Calculated properties

compound	space group	case	method	remark	surface energy [J/m2]
Cu2Cs2SSe	Amm2, no. 38	(010) surface, film thickness 5.4 Å	r2SCAN	-	0.22
Zn3CdS2Se2	Cm, no. 8	(010) surface, film thickness 4.0 Å	PBEsol	-	0.35
Ni5Pt2	C2/m, no. 12	(100) surface, film thickness 7.9 Å	MEAM (force field)	-	2.48
IrFe2	Cmcm, no. 63	(010) surface, film thickness 13.2 Å	PBEsol	not the ground state; doubtful	2.73
C14 ReBe2	-	(10-10) surface, film thickness 7.5 Å	HISS	doubtful: it includes the strain energy of another functional's geometry	4.19
AgPdSr2	Fm-3m, no. 225	(110) surface, film thickness 10.6 Å	rev-vdW-DF2	doubtful: it includes the strain energy of another functional's geometry	0.65
Sc3SiSe2	Immm	(010) surface, 10.8 Å film	r2SCAN	-	0.66
TiTa3C4	I4/mmm, no. 139	(100) surface, film thickness 6.6 Å	PBEsol	-	1.79
VPd5	Cmmm	(100) surface, 5.8 Å film	r2SCAN	-	1.85
CaSnTeO6	P312	(11-20) surface, 5.3 Å film	MACE-MPA-0+D3(BJ) (machine-learned potential)	-	1.43
Ga2Cu2MgSr	P-3m1, no. 164	(11-20) surface, film thickness 8.5 Å	HSE06	doubtful: it includes the strain energy of another functional's geometry	0.92
Ca2SrTe3	Immm, no. 71	(001) surface, film thickness 13.6 Å	LDA (VWN)	doubtful: it includes the strain energy of another functional's geometry	0.77
SrCuInSe3	P21/m	(010) surface, 10.1 Å film	PBEsol	-	0.51
GaLa3O	C2/m, no. 12	(110) surface, film thickness 12.4 Å	HISS	doubtful: it includes the strain energy of another functional's geometry	0.86
NiMoP	Pnma, no. 62	(001) surface, film thickness 10.4 Å	PBEsol	-	2.27
PdPtSc2	Fm-3m, no. 225	(110) surface, film thickness 9.2 Å	r2SCAN	-	1.27